DFT results

Crystal	System	Functional	Remark	Result
freestanding (001)-oriented monoclinic Hf$_{0.5}$Zr$_{0.5}$O$_2$ (P21/c) thin film with a thickness of 6 cation layers	Hf and Zr in alternate planes, with 2 × (O replaced by NH) on each face per 27 Å² cell	PBEsol on r²SCAN+rVV10 geometries	not checked against measurements; sensitive to the arrangement of H	absolute vacuum-level difference between the two surfaces 0.40 eV
a free-standing (001) film of 6 cation layers cut from monoclinic (P21/c) HfO2	with 4 H2O taken up on each face per 26 Å² cell	HSE06 on r²SCAN+rVV10 geometries	not checked against measurements; some molecules are loosely bound and turn easily; sensitive to the arrangement of H	absolute vacuum-level difference between the two surfaces 0.01 eV; change in ionization potential relative to the bare film (from the bulk VBM, averaged over both surfaces) -1.03 eV
freestanding (001)-oriented monoclinic ZrO$_2$ (P21/c) thin film with a thickness of 6 cation layers	with 1 HCl taken up on each face per 27 Å² cell	PBEsol on r²SCAN+rVV10 geometries	not checked against measurements; sensitive to the arrangement of H	absolute vacuum-level difference between the two surfaces 0.04 eV